With DFT-r2SCAN, we obtain for tetragonal Sr₃Ga₂O₆ (strontium gallium oxide) (space group I4/mmm, no. 139) a shear modulus of 61 GPa and a Young's modulus of 158 GPa.

With DFT-r2SCAN, we obtain for Zn2SiO5 (space group Imm2) a shear modulus of 32 GPa and a Young's modulus of 87 GPa.

Calculations on kesterite ZnAg₂GeS₄ with r²SCAN+rVV10 yield a shear modulus of 16 GPa and a Young's modulus of 45 GPa.

With DFT-r2SCAN, we obtain for Ca2PdCu (space group P21/m) a shear modulus of 23 GPa and a Young's modulus of 59 GPa.

With r²SCAN+rVV10, we obtain for cubic BiNiSe (bismuth nickel selenide) (space group P2₁3, no. 198) a shear modulus of 49 GPa and a Young's modulus of 125 GPa.

With r²SCAN+rVV10, we obtain for hexagonal Y-In compound Y₂In (space group P6₃/mmc, no. 194) a shear modulus of 31 GPa and a Young's modulus of 79 GPa.

Calculations on cubic V₂Si₂O₇ (space group Fd3̄m, no. 227) with r²SCAN+rVV10 yield a shear modulus of 181 GPa and a Young's modulus of 450 GPa.

Calculations on monoclinic In₂GeTe₆ (space group C2/c, no. 15) with r²SCAN+rVV10 yield a shear modulus of 10 GPa and a Young's modulus of 25 GPa.

Calculations on half-Heusler ZnLiAs with r²SCAN+rVV10 yield a shear modulus of 48 GPa and a Young's modulus of 115 GPa.

Calculations on Na2Pt(OH)6 (space group P-3) with r²SCAN+rVV10 yield a shear modulus of 23 GPa and a Young's modulus of 58 GPa.

Calculations on hexagonal Li₂Ca₃N₆ (lithium calcium nitride) (space group P6₃/mcm, no. 193) with DFT-r2SCAN yield a shear modulus of 44 GPa and a Young's modulus of 110 GPa.

With DFT-r2SCAN, we obtain for PbUO4 (space group Pbcm) a shear modulus of 34 GPa and a Young's modulus of 90 GPa.

Calculations on monoclinic La-Ga-Sn compound La₄Ga₂Sn₅ (space group P2/m, no. 10) with DFT-r2SCAN yield a shear modulus of 41 GPa and a Young's modulus of 100 GPa.

Calculations on LaCoGe (space group P4/nmm) with DFT-r2SCAN yield a shear modulus of 34 GPa and a Young's modulus of 87 GPa.

With DFT-r2SCAN, we obtain for tetragonal Cs₂V₅O₁₃ (cesium vanadium oxide) (space group I4mm, no. 107) a shear modulus of 17 GPa and a Young's modulus of 39 GPa.

Calculations on tetragonal MgMo₂O₄ (magnesium molybdenum oxide) (space group I4̄m2, no. 119) with DFT-r2SCAN yield a shear modulus of 67 GPa and a Young's modulus of 177 GPa.

Calculations on ZnMnCr4S8 (space group F-43m) with DFT-r2SCAN yield a shear modulus of 41.7 GPa and a Young's modulus of 109 GPa.

Calculations on monoclinic Li₂VF₅ (lithium vanadium fluoride) (space group C2/c, no. 15) with r²SCAN+U yield a shear modulus of 30 GPa and a Young's modulus of 77 GPa.

Calculations on tetragonal Sr₃SiO₅ (space group P4/ncc, no. 130) with DFT-r2SCAN yield a shear modulus of 51 GPa and a Young's modulus of 121 GPa.

Calculations on rhombohedral LaTiN₂ (lanthanum titanium nitride) (space group R3̄m, no. 166) with DFT-r2SCAN yield a shear modulus of 114 GPa and a Young's modulus of 284 GPa.

Calculations on tetragonal Sc-Pt-Pb compound Sc₅Pt₂Pb (space group I4/mcm, no. 140) (spin-unpolarized) with DFT-r2SCAN yield a shear modulus of 20.1 GPa and a Young's modulus of 55.2 GPa.

Calculations on Ti2VPd (space group P4/mmm) with DFT-r2SCAN yield a shear modulus of 54 GPa and a Young's modulus of 143 GPa.

With DFT-r2SCAN, we obtain for monoclinic Ti₂Nb₂C₃ (titanium niobium carbide) (space group C2/m, no. 12) a shear modulus of 135 GPa and a Young's modulus of 336 GPa.

With DFT-r2SCAN, we obtain for pyrochlore Ru₂Ca₂O₇ a shear modulus of 95 GPa and a Young's modulus of 240 GPa.